r²SCAN+U predicts that Fe8SiO3(PO4)(P2O7)3 (space group P1) has a formation energy per atom of -2.2 eV/atom.
r²SCAN+rVV10 predicts that ZnSi5P (space group C2/m) has a mean atomic volume of 20 A^3/atom.
r²SCAN+rVV10 gives RbNaLi6Si8O20 (space group P2/m) a computed E<sub>gap</sub> of 4.7 eV.
the study of doping limits (r²SCAN+rVV10, against HSE06's band edges) gives AlSi2Te (space group P-3m1) a p-type doping limit above the VBM of -0.56 eV and an n-type Fermi-level limit below E<sub>C</sub> of 0.23 eV.
HSE06+D3 gives InCuF<sub>6</sub> (space group R-3, rhombohedral) a computed direct band gap of 4.09 eV, a computed band-gap energy (incl. SOC) of 4.05 eV, a mass density of 4.85 g/cm^3 and an energy relative to competing phases of 0 meV per atom.
DFT-r2SCAN predicts that Ti<sub>3</sub>Zn<sub>4</sub>Ge<sub>3</sub>O<sub>16</sub> (space group P-1, triclinic) has a magnetic moment of 0.0 μB/atom.
DFT-r2SCAN gives Al<sub>4</sub>Mg<sub>19</sub>La<sub>6</sub> (space group F-43m, cubic) an elastic shear modulus of 32 GPa and a Young modulus of 77 GPa.
DFT-r2SCAN predicts that LaTaO4 (space group P21) (remark: no self-trapped carrier was found) has a stabilization energy due to electron self-trapping of 0.00 eV.